MoCuAl4(101) surface (P4/mmm), slab thickness = 10.1 Å by PBEsol → vacuum work function 4.42 eV